Simulation summary

Crystal & System & Theory & Shortest bond from adsorbate C to surface Hf [Å] & Largest change in C-O bond length on adsorption [Å] \\
\hline
adsorbed CO on the hydroxylated ($\bar{1}$11) surface of monoclinic HfO$_2$, with 2.3 terminal and 2.3 bridging OH groups per nm² & coverage 0.76 × 10¹⁴ cm⁻², molecular state & r2SCAN+rVV10 & 2.54 & -0.004 \\